Computed values

| Compound | Symmetry | System | Functional | Remark | Result |
|---|---|---|---|---|---|
| tetragonal AuBiOTe | P4/nmm | - | LDA | - | average DOS within approximately ±0.2 eV of the Fermi level 0.083 states/eV per atom |
| hexagonal Hf2In | P63/mmc | - | GGA-PBEsol | - | K_0 116 GPa |
| B2 IrAl | Pm-3m | ε_biax = +0.75% in the (110) plane | r²SCAN | without LO-TO splitting | highest-frequency Γ mode without LO–TO splitting 298 cm-1 |
| tetragonal Ba2SrNAs | P4/mmm | - | HSE06 | - | calculated lowest direct bandgap 0.386 eV; hole effective mass (harmonic mean over directions) 0.348 m_e |